We ran r²SCAN on CdTeO4 (P2/c) and found that its E(VB) − E(VB−1) is 0.29 eV.

When Ag$_{3}$NbTe$_{2}$Se$_{2}$ (Cmm2, No. 35) is calculated with r2SCAN+rVV10, the E(VB) − E(VB−1) is 0.03 eV.

We ran r²SCAN on Cs$_{2}$NdHoO$_{4}$ (P$\bar{3}$m1, No. 164) and found that its E(VB) − E(VB−1) is 0.00 eV.

We ran r2SCAN+rVV10 on AgSbS$_{3}$ (R$\bar{3}$, No. 148) and found that its E(VB) − E(VB−1) is 0.00 eV.

We ran r²SCAN on Ce3Sb2N2 (C2/m) and found that its E(VB) − E(VB−1) is 0.18 eV.

We ran r2SCAN+rVV10 on AlTe (P-3m1) and found that its E(VB) − E(VB−1) is 1.27 eV.

We ran r2SCAN+rVV10 on Ca$_{8}$AuBi$_{5}$ (I$\bar{4}$, No. 82) and found that its E(VB) − E(VB−1) is 0.00 eV.

When BiCoSeO$_{6}$ (P$\bar{3}$1c, No. 163) is calculated with r2SCAN+U, the E(VB) − E(VB−1) is 0.14 eV.